Calculated properties

H interstitial near the amorphous HfO₂/amorphous SiO₂ interface, 4.0 Å into the amorphous HfO2 from interface 2, bonded to 1 O at charge +1, bonded to 3 Hf at charge -1 by TASK (remark: one site in one model; a metastable level in HSE06; the H stays a proton, with its electrons on the stack's own atoms; not converged with the cell's size; the same calculation in HSE06 missed its lab check) => transition level above valence band of amorphous HfO2 (+1/0) 4.57 eV
an O vacancy near the interface of amorphous HfO2 on amorphous Al2O3, 3.0 Å into the amorphous HfO2 from interface 2, at a site bonded to 2 Hf by HSE06 (remark: one site in one model; this method missed its lab check) => transition level above valence band of amorphous HfO2 (+1/0) 4.22 eV, transition level below conduction band of amorphous HfO2 (+1/0) 1.33 eV, transition level above valence band of amorphous Al2O3 (+1/0) 3.97 eV, transition level below conduction band of amorphous Al2O3 (+1/0) 1.47 eV